Computed values

PBE0-D3(BJ)/SMD//B3LYP-D4 run on Si-Cl cleavage reaction between the OH⁻ anion and halogen-etched silicon in aqueous media (cluster model: Si(SiH3)3-Cl), with 6 extra water molecules treated explicitly, 1 mol L⁻¹ etchant, direct pathway involving no adduct (remark: this method missed its lab check; the change with temperature is unreliable; rough, as its top isn't a saddle) finished: log10 of the Eyring rate per bond in s⁻¹ (80 °C, 1 mol/L of etchant) = 6.9
rev-vdW-DF2 run on cyclo[C(CO)CHCHCHCH] surface species on rhodium (100) finished: shortest bond from adsorbate C to surface Rh = 1.95 Å, O-C bond length within the adsorbate = 1.20 Å, longest C-C bond length within the adsorbate = 1.47 Å
CCSD(T)//ωB97X-D3(BJ) run on gas-phase electron-impact dissociative ionization e + Nb(NH2)5 → Nb(NH2)4⁺ + NH2 + 2e (remark: not checked against measurements) finished: thermochemical threshold energy at 0 K = 8.50 eV
r2SCAN ΔSCF on r2SCAN+rVV10 geometries run on pristine p(2×2)-reconstructed Ge(100) with buckled dimers, C atom (bonded to 3 H and O) of intact adsorbed SiMe3(OMe), surface coverage 0.78 nm⁻² (remark: its lab check passed, but had no case like this) finished: core-level C 1s binding energy (from the vacuum level of the adsorbate-free surface, calibrated to one measured line) = 291.52 eV
r2SCAN with a full core hole run on amorphous InGaZnO4 of low density (5.53 g/cm³), O atom (of a hydroxyl; neighbours In at 2.19 Å (which has 6 O), In at 2.20 Å (6 O), Zn at 2.27 Å (4 O); H at 0.981 Å; 0.98 Å from the defect) at interstitial H (charge +1; as a hydroxyl; nearest metals In at 2.6 Å, In at 2.6 Å, Zn at 2.8 Å, Ga at 3.0 Å and Ga at 3.0 Å), 1 eV broadening, energy scale calibrated to ZnO's measured peak (remark: such values missed their lab check; a learned potential made the glass) finished: onset of the O K-edge absorption (where the cross-section reaches 0.25 Mb) = 533.58 eV, centroid of the O K-edge absorption (over 528 to 548 eV) = 539.00 eV, peak energy of the O K-edge absorption (1st of 3 peaks) = 536.0 eV, peak energy of the O K-edge absorption (2nd of 3 peaks) = 539.6 eV, peak energy of the O K-edge absorption (3rd of 3 peaks) = 542.0 eV
DFT (PBEsol) run on pristine Ru(0001) slab, band of the C-C stretch of CH3 bonded to C (the lower in wavenumber of 2 such; one mode per cell) at the reacting site after the step AlMe2(OiPr) → AlMe(OiPr)* + Me*, 1.0 nm² supercell (remark: the product may have lower forms) finished: mean length of the stretching bonds = 1.514 Å
RPBE run on lone Fe ad-atom on Nb(110) (remark: the same calculation in r2SCAN+rVV10 missed its lab check on metal adatoms; functionals disagree on its spin) finished: adsorption energy from the free atom (negative if bound) = -3.506 eV
r2SCAN+rVV10 run on a-Si3N4 surface at coverages of 4.3 nm⁻² for NH2 and 4.3 nm⁻² for NH, etch step (*N)2(*NH)Si(NH2) + HF(g) + H2O(g) → (*N)(*NH)SiF(NH2) + *NH + H2O(g) (HF breaking the Si-N back bond (to *N), with H2O as the proton's relay), Si site, reactant r(Si-N) = 1.71, 1.71, 1.81, 1.85 Å, rupture of the 1.81 Å bond, A_cell = 1.16 nm² (remark: not checked against measurements; a better way to the gas may need less; its edge-sharing tetrahedra may be unusually reactive; one patch of a glass that a learned potential made; one site of one small amorphous model; the surface is metastable, as it has a lower form) finished: desorption energy of the gaseous product = 0.59 eV
r2SCAN ΔSCF run on amorphous indium zinc oxide with an atomic In:Zn ratio of 5:1, O atom (neighbours In at 2.12 Å (which has 5 O), In at 2.19 Å (4 O), In at 2.33 Å (5 O), Zn at 2.37 Å (4 O); 2.43 Å from the defect) at an O vacancy (charge +2; the missing O was bonded to 3 In; nearest metals In at 2.3 Å, In at 2.5 Å, In at 2.8 Å, In at 3.2 Å and In at 3.2 Å) (remark: not checked against measurements; a learned potential made the glass; without the cell's charged background, about 0.2 eV higher per unit of positive charge) finished: core-level O 1s binding-energy shift (relative to its element's mean in the defect-free film) = 1.04 eV
DFT (PBEsol) run on CoSi (P2_13, no. 198), Co randomly substituted for Si, 3.1 per 100 lattice sites, i.e. 6% of the Si sublattice, ferromagnetic initialization finished: typical distance from Si to the nearest Si = 2.69 Å, typical distance from Si to the nearest Co = 2.29 Å, typical distance from Co to the nearest Co = 2.64 Å
r2SCAN meta-GGA run on a-InGaZnO (In:Ga:Zn = 1:3:6), O atom (bonded to 4 Zn; 3.78 Å from the defect) at an O vacancy with one H 4.0 Å away (charge -1; as H on metal; the missing O was bonded to 2 Ga and 2 Zn; the metals nearest to the vacant site are Ga at 1.3 Å, Zn at 1.8 Å, Zn at 2.0 Å, Zn at 3.1 Å and Ga at 3.6 Å) (remark: such values missed their lab check; a learned potential made the glass; metals trap two of the electrons, and in HSE06 such forms are almost never as stable as charge +1; includes a lasting rearrangement of the glass) finished: quadrupole coupling C_Q of ¹⁷O = 1.87 MHz, field-gradient asymmetry η = 0.73
r2SCAN meta-GGA run on amorphous indium zinc oxide with an atomic In:Zn ratio of 2:1, O atom (bonded to 2 In and 2 Zn; 3.63 Å from the defect) at an O vacancy holding two H (charge +2; as one H on metal and a hydroxyl; the missing O was bonded to 4 In; nearest metals In at 1.9 Å, In at 2.4 Å, In at 2.5 Å, In at 2.9 Å and Zn at 3.5 Å) (remark: such values missed their lab check; a learned potential made the glass) finished: quadrupole coupling C_Q of ¹⁷O = -1.38 MHz, field-gradient asymmetry η = 0.57
binary-encounter-Bethe (BEB) theory on G0W0 levels//ωB97X-D3(BJ) run on gaseous SiF3(OEt), name: ethoxytrifluorosilane (remark: not checked against measurements) finished: electron energy at the peak of the ionization cross section = 97 eV
RPBE on r2SCAN geometries run on Ti2AlN (P63/mmc), Fe migration by the interstitial mechanism (remark: not checked against measurements) finished: migration barrier (within the (001) plane) = 0.31 eV, upper bound on the migration barrier (in all three dimensions) = 4.68 eV, solution energy at the highest saddle (against bulk Fe) = 2.22 eV
HSE06 on r2SCAN geometries run on zinc-blende SiC (3C, F-43m) with 3.12% Mg substitution on the Si sublattice (1.5×10²¹ dopants/cm³), periodic neutral impurities, r2SCAN lattice of the undoped host, spin-orbit coupling neglected (remark: not checked against measurements; one dopant per cell can't show mixed charge states) finished: number of free carriers per dopant in the host's bands = 0.00
transition-state theory on HSE06-D3(BJ)//r2SCAN+rVV10 run on slab of Si(110) whose top-layer atoms are each capped with one H, etch step (*Si)(*SiH)Si(OH)2 + HF(g) → (*SiH)SiF(OH)2 + *SiH (HF breaking the Si-Si back bond; once the site has reacted with 1 H2O), 1.25 nm² supercell (remark: r2SCAN+rVV10 missed its lab check on barriers) finished: log10 of the rate of crossing the barrier in s⁻¹ (from the gas at 1 Torr, per free site, 25 °C) = -15.2, log10 of the rate of crossing the barrier in s⁻¹ (from the gas at 1 Torr, per free site, 250 °C) = -7.3, log10 of the rate of crossing the barrier in s⁻¹ (from the gas at 1 Torr, per free site, 600 °C) = -3.0, log10 of the rate constant of crossing the barrier in s⁻¹ (from the adsorbed state, 25 °C) = -13.2, log10 of the rate constant of crossing the barrier in s⁻¹ (from the adsorbed state, 250 °C) = -1.9, log10 of the rate constant of crossing the barrier in s⁻¹ (from the adsorbed state, 600 °C) = 4.1
ωB97X-D3(BJ) run on the transition state of the gas-phase protolysis Pt(CH3)2(cod) + HBr → Pt(CH3)(cod)Br + CH4, singlet path; cod: 1,5-cyclooctadiene finished: H-C distance (forming bond) = 1.42 Å, H-C Mayer bond order (forming bond) = 0.37
DFT (PBEsol) run on Mg2 cluster on Ta(110), most stable configuration found, no reaction with the surface (remark: the same calculation in r2SCAN+rVV10 missed its lab check) finished: binding energy per atom against isolated adatoms (positive if bound) = -0.01 eV, energy to detach one atom as an isolated adatom = -0.03 eV, energy per atom relative to the bulk metal = -0.42 eV, binding energy per atom against free atoms (positive if bound) = 2.14 eV
r2SCAN-D4/SMD//B3LYP-D4 run on Si(SiH3)3-H + H2O2 + HF reaction in water oxidizing the Si-H bond (silicon cluster model), 3 more explicit waters, c(etchant) = 1 mol/L, etchant preassembled, oxidation in one step (remark: this method missed its lab check; the change with temperature is unreliable; another saddle is lower in this method) finished: log10 of the Eyring rate per bond in s⁻¹ (80 °C, 1 mol/L of preassociated etchant) = -3.8
HSE06-D3(BJ)//r2SCAN+rVV10 with a CCSD(T) cluster correction run on α-cristobalite SiO2(101) with 4.9 single silanols per nm², reaction O-AlMe(OiPr)* + N2H4 → O-Al(OiPr)(NHNH2)* + CH4 (co-reactant's ligand exchange; following O-H* + AlMe2(OiPr) → O-AlMe(OiPr)* + CH4; the grafted Al is bonded to one O and one OH of the surface), 1.63 nm² cell (remark: not checked against measurements; includes a rearrangement of the surface) finished: adsorption energy before reaction (negative if bound) = -0.94 eV
HSE06 on r2SCAN+rVV10 geometries run on an α-In2Se3-type monolayer of Ga2SeTe2 (Se-Ga-Te-Ga-Te from the bottom), relaxed from a polar start, fourfold metal below and sixfold above (remark: not checked against measurements; rough, as the gap is nearly or fully closed; the polar form is unstable; another form is lower than the polar one) finished: out-of-plane 2D polarization (positive upward) = -6.33 pC/m, electrostatic potential step (vacuum above minus below) = -0.715 V
HSE06 hybrid DFT run on InAlP2 (P-4m2), Co on In's site finished: distance from the Co atom to its nearest neighbour, P (charge 0) = 2.37 Å, displacement of the Co atom from the lattice site (charge 0) = 0.02 Å, distance from the Co atom to its nearest neighbour, P (charge -1) = 2.37 Å, displacement of the Co atom from the lattice site (charge -1) = 0.01 Å
r2SCAN meta-GGA run on NbSi2 (P6_222, no. 180), Ta in solid solution, chemical potentials bounded by the elemental phases or spontaneous vacancy formation, competing compounds not considered (remark: this method missed its lab check; this route is in doubt) finished: equilibrium activation energy of diffusion by Nb vacancies, from its most stable site (Nb-rich) = 9.01 eV, equilibrium activation energy of diffusion by Nb vacancies, from its most stable site (Si-rich) = 7.41 eV
DD-r2SCAN run on monoclinic HfO2 (P2_1/c, no. 14), N–vacancy complex (N(O)–Vac(O)), O sites with 4 Hf ligands, mean bond length 2.20 Å, and 4 Hf ligands, mean bond length 2.20 Å, net spin moment 0 μB when the charge is -1 and 1 μB when it is -2, metastable geometry at charge -2 (remark: the pair isn't bound at some charges; such values missed their lab check) finished: vertical photoionization energy (electron release from charge -2) = 1.27 eV
r2SCAN meta-GGA run on amorphous gallium zinc oxide with an atomic Ga:Zn ratio of 5:1, O atom (bonded to 3 Ga; 3.21 Å from the defect) (the higher in coupling of 2 such) at an O vacancy (charge 0; the missing O was bonded to 3 Ga; nearest metals Ga at 1.6 Å, Ga at 1.6 Å, Ga at 2.9 Å, Zn at 3.7 Å and Ga at 3.7 Å) (remark: such values missed their lab check; a learned potential made the glass) finished: quadrupole coupling C_Q of ¹⁷O = 5.87 MHz, field-gradient asymmetry η = 0.19
DD-RSH-CAM run on YAl3N4 (Cm, no. 8), Pd-on-Al substitution, ordered-alloy cell, site 2a, N coordination number 4, mean interatomic distance to these N atoms 1.95 Å finished: emission width at 300 K (electron capture at charge 0) = 0.56 eV
r2SCAN meta-GGA run on wurtzite AlN (P6_3mc, no. 186), Sb-on-N substitution, N↑ − N↓ equivalent to 0 μB at q = 0 and 1 μB at q = -1 (remark: one charge would lose its carrier to a band; this method missed its lab check) finished: transition level above valence band (0/-1) = 4.91 eV, transition level below conduction band (0/-1) = -0.01 eV
HSE06 ΔSCF on r2SCAN geometries run on amorphous gallium zinc oxide with an atomic Ga:Zn ratio of 1:5, O atom (neighbours Ga at 1.84 Å (which has 4 O), Zn at 2.03 Å (4 O), Zn at 2.09 Å (4 O), Zn at 2.17 Å (3 O); 2.99 Å from the defect) at an O vacancy holding one H (charge +1; as H on metal; the missing O was bonded to 1 Ga and 2 Zn; nearest metals Zn at 1.7 Å, Zn at 1.8 Å, Ga at 2.9 Å, Zn at 3.0 Å and Zn at 3.5 Å) (remark: not checked against measurements; a learned potential made the glass; without the cell's charged background, about 0.2 eV higher per unit of positive charge) finished: core-level O 1s binding-energy shift (relative to its element's mean in the defect-free film) = 0.00 eV
ωB97M-V/C-PCM//B3LYP-D4 run on H2F3⁻-mediated Si–N bond breaking in the Si(NH2)(OH)2-N(SiH3)2 cluster model of silicon nitride in water, 3 additional explicit H₂O, etchant at 1 mol L⁻¹, alternative pathway (associative) rather than the lowest found (remark: this method missed its lab check; ωB97M-V's Si-N barriers are far below those from measured etch rates) finished: Gibbs energy barrier at 25 °C (largest rise from the reactants or any minimum reached first) = 33.0 kJ/mol
PBEsol at r2SCAN's lattice run on cubic BAs (F-43m, no. 216), C–H complex (C(As)–H(i)), charge -1, C3v symmetry, local vibrational mode: the 3rd highest of 7 found about its light atoms, 2-fold degenerate (remark: further local modes may be missing) finished: harmonic wavenumber (64-site cell, one k-point) = 880 cm-1
LAK on r2SCAN geometries run on amorphous indium gallium oxide with an atomic In:Ga ratio of 2:1, O atom (bonded to 1 In and 2 Ga; 2.87 Å from the defect) at an O vacancy holding two H (charge +2; as one H on metal and a hydroxyl; the missing O was bonded to 2 In and 2 Ga; nearest metals Ga at 1.9 Å, In at 2.2 Å, In at 2.3 Å, Ga at 3.3 Å and Ga at 3.5 Å) (remark: such values missed their lab check; a learned potential made the glass) finished: quadrupole coupling C_Q of ¹⁷O = 4.87 MHz
HSE06 hybrid DFT run on (V_N + 2F) defect near the interface of Si3N4 on the polar surfaces of Al0.25Ga0.75N, cation-polar (0001) Al0.25Ga0.75N/Si3N4 interface #1, site 1.4 Å into Al0.25Ga0.75N (remark: one site in one model; not checked against measurements) finished: passivation reaction energy (negative if exothermic) exchanging atoms with F2 molecules (Fermi level at mid-gap of Al0.25Ga0.75N) = -7.06 eV, passivation reaction energy (negative if exothermic) from 2 HF, releasing H2 (Fermi level at mid-gap of Al0.25Ga0.75N) = -1.25 eV